Relaxed structures from a DFT study of Na on Zn's site at the Se core of the 30° Shockley partial in ZnSe (F-43m)

They can include metastable forms and reference structures, such as a clean host or a free molecule. Learned potentials proposed many of the starting structures, and made any amorphous part.

The defect in the dipole's cell (NaSe288Zn287, charge +3), relaxed in r2SCAN:
576
Lattice="21.4935 -19.6491 0.9503 20.2659 19.6491 -1.1305 0 0 16.0278" pbc="T T T"
Se 11.012 9.407 -0.548
Zn 27.23 10.193 -0.519
Se 27.228 12.629 -0.475
Se 15.692 6.116 -0.393
Se 22.654 6.119 -0.357
Zn 18.008 6.927 -0.354
Zn 24.949 6.945 -0.415
Se 17.985 9.383 -0.383
Se 24.927 9.386 -0.429
Zn 13.34 10.205 -0.448
Zn 20.297 10.195 -0.377
Se 13.362 12.675 -0.441
Se 20.296 12.65 -0.351
Zn 15.692 13.472 -0.366
Zn 22.602 13.462 -0.378
Zn 22.713 3.674 -0.28
Se 22.612 15.918 -0.298
Zn 18.073 16.767 -0.263
Zn 27.485 0.464 -0.107
Se 11.513 -0.602 0.029
Zn 25.426 -2.875 0.104
Se 30.208 -3.613 0.221
Se 13.93 -6.99 0.343
Zn 30.19 -6.112 0.314
Zn 11.628 -2.967 0.336
Zn 9.309 -6.352 0.536
Se 9.373 -3.934 0.621
Zn 32.561 -2.906 0.571
Se 37.238 -3.712 0.662
Zn 4.636 -2.908 0.778
Se 39.702 -0.42 0.819
Se 32.778 -0.413 0.859
Zn 37.416 0.418 0.861
Se 4.579 -0.442 0.978
Zn 2.356 0.486 1.011
Se 37.592 2.865 1.059
Zn 5.117 3.698 1.207
Zn 33.089 3.785 1.205
Se 33.076 6.2 1.276
Zn 30.744 0.668 1.4
Se 9.933 2.788 1.438
Zn 7.51 6.948 1.404
Se 30.759 3.033 1.452
Se 12.194 6.116 1.519
Zn 28.414 7.007 1.461
Se 28.412 9.436 1.477
Zn 26.068 13.453 1.535
Zn 12.255 3.655 1.572
Se 26.131 6.153 1.586
Zn 14.519 6.93 1.599
Zn 21.494 6.941 1.647
Se 14.506 9.392 1.564
Se 21.466 9.391 1.623
Zn 16.827 10.199 1.618
Zn 23.771 10.205 1.582
Se 16.842 12.66 1.639
Se 23.764 12.654 1.611
Se 16.952 2.859 1.698
Se 23.891 2.858 1.731
Zn 19.257 3.676 1.729
Zn 26.158 3.717 1.656
Se 19.188 6.126 1.655
Zn 19.159 13.476 1.66
Se 19.202 15.935 1.737
Zn 21.51 16.773 1.726
Se 8.098 -0.635 1.904
Se 14.874 -0.421 1.903
Se 21.76 -0.414 1.89
Se 28.703 -0.402 1.921
Zn 10.4 0.397 1.872
Zn 17.155 0.415 1.881
Zn 24.047 0.415 1.891
Se 24.246 -16.744 2.118
Zn 19.642 -15.936 2.134
Se 19.624 -3.676 2.06
Se 26.638 -3.663 2.13
Zn 15.016 -2.862 2.124
Zn 21.928 -2.863 2.057
Se 19.709 -13.489 2.205
Se 26.666 -13.5 2.23
Zn 22.026 -12.661 2.185
Se 22.048 -10.209 2.2
Zn 17.425 -9.392 2.24
Zn 24.366 -9.394 2.215
Se 17.391 -6.945 2.21
Se 24.358 -6.935 2.175
Zn 19.699 -6.127 2.159
Zn 26.676 -6.133 2.222
Zn 28.962 -2.885 2.179
Zn 15.132 -12.654 2.294
Se 15.116 -10.221 2.331
Se 29.022 -10.232 2.312
Se 31.359 -6.933 2.338
Se 12.751 -3.763 2.328
Zn 31.343 -9.413 2.391
Zn 12.769 -6.199 2.358
Zn 10.47 -9.44 2.501
Zn 33.696 -6.165 2.508
Zn 8.131 -3.079 2.523
Se 10.461 -7.007 2.564
Se 33.743 -3.688 2.577
Se 5.805 -3.744 2.736
Zn 36.096 -2.895 2.671
Zn 5.911 0.444 2.82
Se 36.249 -0.43 2.855
Zn 40.819 0.434 2.858
Zn 34 0.462 2.885
Se 1.338 -0.416 3.022
Zn 36.485 3.714 3.077
Se 6.333 2.832 3.189
Se 34.162 2.887 3.187
Zn 31.919 7.003 3.298
Zn 8.727 3.6 3.395
Se 8.686 6.08 3.405
Zn 29.557 3.821 3.472
Se 29.596 6.231 3.452
Zn 11.01 6.928 3.504
Se 11.013 9.401 3.457
Zn 27.248 10.251 3.488
Se 27.242 12.697 3.529
Se 13.457 2.855 3.615
Se 15.704 6.129 3.614
Zn 24.964 6.974 3.593
Se 17.999 9.397 3.623
Se 24.948 9.419 3.578
Zn 13.341 10.204 3.559
Zn 20.312 10.214 3.629
Se 13.363 12.674 3.567
Zn 15.693 13.473 3.645
Zn 22.635 13.494 3.627
Se 20.441 2.863 3.744
Se 27.333 2.894 3.665
Zn 15.777 3.674 3.687
Zn 22.731 3.693 3.729
Se 22.671 6.139 3.652
Zn 18.02 6.942 3.652
Se 20.325 12.671 3.655
Se 22.686 15.954 3.7
Zn 18.078 16.764 3.755
Se 18.331 -0.412 3.889
Se 25.234 -0.415 3.915
Zn 13.681 0.415 3.868
Zn 20.618 0.417 3.892
Zn 27.482 0.469 3.898
Se 11.378 -0.45 3.952
Se 20.773 -16.767 4.133
Zn 23.093 -15.922 4.123
Se 16.177 -3.689 4.125
Se 23.115 -3.673 4.076
Zn 18.471 -2.86 4.063
Zn 25.425 -2.87 4.11
Se 23.174 -13.475 4.19
Zn 18.572 -12.662 4.219
Zn 25.497 -12.657 4.217
Se 18.577 -10.214 4.239
Se 25.533 -10.2 4.225
Zn 20.89 -9.393 4.204
Se 20.866 -6.94 4.167
Se 27.867 -6.917 4.241
Zn 16.237 -6.136 4.218
Zn 23.179 -6.13 4.169
Se 30.209 -3.609 4.227
Se 16.259 -13.495 4.285
Zn 13.961 -9.417 4.346
Zn 27.856 -9.388 4.291
Se 13.94 -6.981 4.346
Zn 30.191 -6.106 4.32
Zn 11.545 -2.894 4.271
Se 11.644 -10.218 4.482
Zn 9.275 -6.116 4.543
Se 9.232 -3.644 4.599
Zn 32.561 -2.904 4.578
Se 37.241 -3.712 4.673
Zn 4.73 -2.869 4.779
Se 4.921 -0.405 4.895
Se 32.777 -0.412 4.867
Se 39.696 -0.425 4.852
Zn 37.414 0.42 4.88
Zn 2.603 0.437 4.963
Se 37.596 2.866 5.07
Zn 5.117 3.71 5.163
Zn 33.091 3.788 5.212
Se 33.078 6.205 5.282
Zn 30.744 0.671 5.406
Zn 7.507 6.969 5.362
Se 9.926 2.836 5.462
Se 30.761 3.036 5.458
Se 12.202 6.135 5.528
Zn 28.418 7.03 5.465
Se 28.416 9.462 5.48
Zn 26.096 13.508 5.549
Zn 12.253 3.679 5.577
Se 26.137 6.167 5.593
Zn 14.529 6.943 5.604
Se 14.516 9.404 5.571
Se 21.48 9.408 5.63
Zn 16.838 10.211 5.624
Zn 23.784 10.233 5.587
Se 16.86 12.672 5.646
Se 23.792 12.686 5.62
Se 16.966 2.866 5.71
Se 23.898 2.866 5.742
Zn 19.271 3.685 5.736
Zn 26.163 3.73 5.664
Se 19.197 6.136 5.662
Zn 21.502 6.957 5.653
Zn 19.18 13.489 5.665
Se 19.245 15.949 5.742
Zn 21.565 16.784 5.725
Se 14.874 -0.417 5.869
Se 21.78 -0.412 5.915
Se 28.702 -0.399 5.927
Zn 10.277 0.421 5.9
Zn 17.161 0.42 5.866
Zn 24.062 0.422 5.906
Se 24.278 -16.763 6.103
Zn 19.646 -15.936 6.148
Se 19.633 -3.677 6.078
Se 26.637 -3.658 6.136
Zn 15.002 -2.864 6.109
Zn 21.936 -2.862 6.07
Se 19.711 -13.489 6.216
Se 26.669 -13.485 6.209
Zn 22.026 -12.658 6.198
Se 22.049 -10.206 6.21
Zn 17.43 -9.394 6.249
Zn 24.367 -9.392 6.223
Se 17.398 -6.948 6.22
Se 24.358 -6.932 6.182
Zn 19.705 -6.129 6.17
Zn 26.675 -6.127 6.229
Zn 28.961 -2.882 6.185
Zn 15.135 -12.654 6.301
Se 15.121 -10.22 6.336
Se 29.021 -10.215 6.3
Se 31.361 -6.928 6.343
Zn 12.766 -6.152 6.335
Se 12.714 -3.709 6.263
Zn 31.346 -9.408 6.393
Zn 10.465 -9.391 6.479
Se 10.451 -6.948 6.511
Zn 33.698 -6.163 6.515
Se 33.744 -3.686 6.584
Zn 36.096 -2.896 6.679
Zn 8.145 -2.832 6.695
Se 5.855 -3.684 6.77
Zn 40.902 0.425 6.838
Se 36.246 -0.431 6.868
Zn 6.015 0.534 6.912
Zn 33.999 0.463 6.894
Se 1.454 -0.403 6.972
Se 8.23 -0.399 6.993
Zn 36.489 3.714 7.086
Se 6.288 2.945 7.189
Se 34.165 2.887 7.193
Zn 31.916 7.022 7.295
Zn 8.662 3.732 7.353
Se 8.672 6.177 7.385
Zn 29.559 3.826 7.475
Se 29.597 6.236 7.453
Zn 11.016 6.952 7.51
Se 11.019 9.421 7.463
Zn 27.244 10.255 7.497
Se 27.251 12.7 7.538
Se 13.471 2.876 7.611
Se 15.708 6.143 7.622
Zn 24.962 6.978 7.6
Se 18.005 9.405 7.631
Se 24.946 9.424 7.585
Zn 13.348 10.213 7.566
Zn 20.319 10.222 7.636
Se 13.371 12.681 7.573
Zn 15.702 13.478 7.648
Zn 22.648 13.502 7.637
Se 27.336 2.896 7.671
Zn 15.788 3.695 7.693
Zn 22.727 3.693 7.738
Se 22.669 6.141 7.659
Zn 18.026 6.951 7.659
Se 20.337 12.679 7.663
Se 22.708 15.963 7.722
Zn 18.093 16.77 7.749
Se 20.437 2.861 7.756
Se 11.553 -0.455 7.895
Se 18.308 -0.411 7.897
Se 25.24 -0.415 7.929
Zn 20.603 0.414 7.901
Zn 13.779 0.456 7.86
Zn 27.487 0.47 7.907
Se 20.799 -16.772 8.135
Zn 23.121 -15.936 8.114
Se 16.155 -3.688 8.122
Se 23.121 -3.675 8.088
Zn 18.455 -2.86 8.067
Zn 25.43 -2.871 8.121
Se 23.187 -13.486 8.192
Zn 18.574 -12.663 8.228
Zn 25.51 -12.665 8.214
Se 18.58 -10.216 8.248
Se 25.537 -10.205 8.229
Zn 20.893 -9.395 8.216
Se 20.87 -6.943 8.178
Se 27.867 -6.917 8.246
Zn 16.229 -6.137 8.219
Zn 23.182 -6.133 8.18
Se 30.207 -3.608 8.233
Se 16.26 -13.495 8.292
Zn 13.954 -9.41 8.339
Zn 27.858 -9.388 8.292
Se 13.926 -6.971 8.325
Zn 30.191 -6.105 8.325
Zn 11.587 -2.88 8.279
Se 11.631 -10.195 8.467
Zn 9.306 -6.187 8.548
Se 9.322 -3.745 8.609
Zn 32.56 -2.904 8.583
Se 37.253 -3.707 8.676
Zn 4.753 -2.871 8.81
Se 39.734 -0.418 8.83
Se 4.91 -0.385 8.941
Se 32.773 -0.411 8.872
Zn 37.441 0.419 8.874
Zn 2.577 0.442 8.993
Zn 9.583 0.443 8.97
Se 37.607 2.866 9.075
Zn 5.108 3.742 9.189
Zn 33.089 3.789 9.213
Se 33.075 6.205 9.276
Zn 30.741 0.671 9.411
Se 9.821 2.865 9.351
Zn 7.506 6.992 9.379
Se 30.759 3.036 9.462
Zn 12.193 3.633 9.546
Se 12.174 6.104 9.529
Zn 28.415 7.015 9.469
Se 28.412 9.445 9.481
Se 26.132 6.158 9.597
Zn 14.504 6.923 9.611
Se 14.506 9.389 9.577
Se 21.483 9.411 9.637
Zn 16.829 10.2 9.631
Zn 23.789 10.244 9.595
Se 23.814 12.704 9.629
Zn 26.125 13.54 9.557
Se 16.948 2.858 9.721
Se 23.894 2.86 9.749
Zn 19.258 3.681 9.746
Zn 26.159 3.721 9.669
Se 19.192 6.132 9.669
Zn 21.499 6.957 9.66
Se 16.853 12.663 9.651
Zn 19.172 13.483 9.669
Se 19.23 15.943 9.746
Zn 21.544 16.78 9.728
Se 14.867 -0.445 9.879
Se 21.768 -0.416 9.923
Se 28.703 -0.401 9.936
Zn 17.157 0.414 9.891
Zn 24.054 0.416 9.913
Se 24.276 -16.758 10.124
Zn 19.66 -15.941 10.149
Se 19.627 -3.681 10.078
Se 26.64 -3.664 10.146
Zn 14.992 -2.902 10.13
Zn 21.932 -2.866 10.075
Se 19.718 -13.493 10.222
Se 26.668 -13.466 10.232
Zn 22.036 -12.667 10.202
Se 22.054 -10.214 10.218
Zn 24.372 -9.4 10.232
Se 17.39 -6.948 10.222
Se 24.361 -6.939 10.192
Zn 19.699 -6.132 10.175
Zn 26.678 -6.135 10.24
Zn 28.963 -2.885 10.194
Zn 15.131 -12.651 10.303
Se 15.114 -10.216 10.332
Se 29.021 -10.198 10.311
Zn 17.425 -9.394 10.252
Se 31.362 -6.922 10.349
Zn 12.769 -6.19 10.337
Se 12.71 -3.755 10.284
Zn 31.349 -9.4 10.401
Zn 10.465 -9.417 10.492
Se 10.451 -6.981 10.543
Zn 33.7 -6.159 10.52
Se 33.745 -3.683 10.588
Zn 8.343 -2.913 10.691
Zn 36.097 -2.893 10.678
Se 5.964 -3.631 10.774
Zn 40.888 0.427 10.846
Se 36.249 -0.427 10.856
Zn 34 0.466 10.892
Se 1.434 -0.407 10.99
Zn 5.624 0.632 11.002
Se 9.034 -0.524 11.118
Zn 36.487 3.716 11.086
Se 6.307 2.907 11.206
Se 34.163 2.891 11.196
Zn 31.918 6.992 11.298
Zn 8.723 3.691 11.382
Se 8.664 6.153 11.384
Zn 29.555 3.815 11.482
Se 29.593 6.223 11.459
Zn 11.006 6.94 11.519
Se 11.014 9.412 11.468
Zn 27.232 10.21 11.497
Se 27.219 12.65 11.546
Se 13.377 2.855 11.611
Se 15.683 6.112 11.626
Zn 24.952 6.956 11.604
Se 17.991 9.385 11.636
Se 24.93 9.399 11.59
Zn 13.342 10.208 11.571
Zn 20.304 10.205 11.64
Se 13.364 12.677 11.578
Zn 22.63 13.485 11.636
Zn 13.639 0.452 11.75
Se 27.332 2.887 11.677
Zn 15.728 3.655 11.693
Zn 22.718 3.68 11.743
Se 22.658 6.126 11.665
Zn 18.004 6.927 11.662
Se 20.32 12.664 11.667
Zn 15.694 13.474 11.652
Se 22.682 15.947 11.716
Se 20.426 2.851 11.761
Zn 18.074 16.765 11.751
Se 18.297 -0.422 11.91
Se 25.235 -0.421 11.935
Zn 20.593 0.407 11.911
Zn 27.483 0.463 11.915
Se 11.292 -0.698 12.023
Se 20.796 -16.772 12.148
Zn 23.117 -15.936 12.136
Se 16.164 -3.7 12.131
Se 23.117 -3.68 12.093
Zn 18.46 -2.87 12.072
Zn 25.426 -2.877 12.127
Se 23.189 -13.487 12.205
Zn 18.572 -12.663 12.229
Zn 25.511 -12.662 12.242
Se 25.539 -10.206 12.245
Zn 20.889 -9.397 12.218
Se 20.865 -6.944 12.183
Zn 16.228 -6.149 12.229
Zn 23.179 -6.137 12.185
Se 30.21 -3.61 12.241
Se 16.256 -13.492 12.295
Se 18.574 -10.215 12.253
Zn 13.956 -9.425 12.347
Zn 27.864 -9.397 12.315
Se 13.928 -6.988 12.336
Se 27.87 -6.924 12.259
Zn 30.192 -6.107 12.335
Zn 11.548 -3.098 12.352
Se 11.64 -10.231 12.467
Zn 9.274 -6.26 12.584
Zn 32.562 -2.903 12.59
Se 9.244 -3.823 12.744
Se 37.239 -3.712 12.68
Zn 4.737 -2.92 12.776
Se 39.698 -0.422 12.82
Se 32.779 -0.411 12.876
Zn 37.414 0.422 12.873
Se 4.891 -0.44 13.009
Zn 2.554 0.431 13.024
Se 37.596 2.867 13.079
Zn 5.12 3.708 13.238
Zn 33.088 3.786 13.223
Se 33.072 6.202 13.291
Zn 30.743 0.667 13.417
Se 9.861 2.989 13.399
Zn 7.527 6.941 13.41
Se 30.758 3.032 13.47
Se 12.202 6.147 13.539
Zn 28.409 6.996 13.477
Se 28.406 9.422 13.488
Zn 12.187 3.684 13.609
Se 26.126 6.145 13.604
Zn 14.523 6.943 13.622
Se 14.511 9.402 13.583
Se 21.45 9.375 13.644
Zn 16.832 10.203 13.637
Zn 23.755 10.183 13.603
Se 23.74 12.63 13.637
Zn 26.047 13.401 13.569
Se 16.917 2.84 13.714
Zn 19.232 3.657 13.747
Zn 26.155 3.71 13.676
Se 19.171 6.108 13.673
Zn 21.478 6.925 13.666
Se 16.846 12.663 13.657
Zn 19.163 13.478 13.674
Se 19.207 15.937 13.747
Zn 21.518 16.772 13.729
Se 14.725 -0.44 13.825
Se 23.889 2.852 13.754
Se 21.765 -0.422 13.927
Se 28.704 -0.403 13.942
Zn 17.056 0.392 13.856
Zn 24.05 0.41 13.919
Se 24.277 -16.771 14.137
Se 19.623 -3.682 14.089
Zn 14.989 -2.885 14.114
Zn 21.928 -2.871 14.081
Na 9.908 0.404 14.095
Zn 19.647 -15.937 14.154
Se 19.711 -13.489 14.226
Se 26.677 -13.494 14.246
Zn 22.029 -12.661 14.206
Se 22.05 -10.209 14.223
Zn 24.369 -9.398 14.243
Se 17.387 -6.949 14.235
Se 24.36 -6.939 14.199
Zn 19.696 -6.132 14.182
Zn 26.678 -6.136 14.248
Se 26.639 -3.666 14.153
Zn 28.962 -2.887 14.201
Zn 15.129 -12.653 14.311
Se 15.11 -10.218 14.347
Se 29.026 -10.235 14.328
Zn 17.421 -9.396 14.262
Se 12.74 -3.799 14.33
Zn 31.346 -9.413 14.41
Se 31.36 -6.932 14.358
Zn 12.778 -6.232 14.364
Zn 10.473 -9.484 14.494
Se 10.474 -7.059 14.535
Zn 33.696 -6.165 14.528
Se 33.742 -3.687 14.596
Zn 36.093 -2.895 14.688
Se 5.752 -3.803 14.797
Zn 8.069 -3.138 14.818
Zn 40.828 0.431 14.836
Se 36.248 -0.429 14.868
Zn 33.998 0.462 14.903
Se 1.356 -0.414 14.978
Zn 5.777 0.477 15.125
Zn 36.483 3.715 15.095
Se 6.291 2.862 15.239
Se 34.16 2.888 15.206
Zn 31.917 6.997 15.318
Zn 8.7 3.654 15.396
Se 8.672 6.121 15.45
Zn 29.557 3.814 15.491
Se 29.593 6.223 15.47
Zn 11.009 6.933 15.528
Se 7.864 -0.725 15.554
Se 13.43 2.825 15.621
Se 27.332 2.888 15.685
Zn 15.74 3.66 15.707
Se 20.419 2.849 15.762
Se 18.258 -0.414 15.883
Se 25.237 -0.42 15.939
Zn 13.688 0.373 15.906
Zn 20.564 0.402 15.899
Zn 23.102 -15.928 16.137
Se 16.148 -3.682 16.136
Se 23.117 -3.678 16.099
Zn 18.446 -2.859 16.078
Se 20.78 -16.771 16.151
Se 23.183 -13.48 16.206
Zn 18.569 -12.662 16.237
Zn 25.512 -12.673 16.247
Zn 20.887 -9.395 16.225
Se 20.865 -6.943 16.189
Zn 16.224 -6.133 16.238
Zn 23.178 -6.134 16.191
Se 16.254 -13.493 16.303
Se 18.574 -10.215 16.26
Se 25.538 -10.214 16.25
Zn 27.864 -9.407 16.319
Se 27.869 -6.931 16.265
Zn 13.953 -9.427 16.366
Se 11.635 -10.225 16.501
